First-principles data

the chromium zirconium niobium oxide CrZrNbO6 (space group P4_2nm) was studied in r2SCAN+U, where its net magnetic moment μ equals 0.00 μB per atom. Within r2SCAN+rVV10 shifted to the HSE06 gap, C12H8CuN4O2 (space group P-1) is found to have an index of refraction at 589 nm approximately perpendicular to the bc-plane of 1.54, a refractive index at 589 nm at 30° to the c axis of 2.02 and a refractive index at 589 nm in a direction 56° from the b axis of 2.08. Within r2SCAN + SOC, TlCdCl2F (space group P2_1/m) is found to have a valence-band spin-splitting energy of 0.00 meV, a valence-band linear Rashba/Dresselhaus spin-splitting coefficient of 0.00 eV Å, a spin-orbit-induced spin splitting in the conduction band of 0.00 meV and a spin-splitting parameter α of the conduction band of 0.00 eV Å. the yttrium silicide Y2Si (space group P-62m) was studied in DFT-r2SCAN, where its bulk modulus B equals 70 GPa.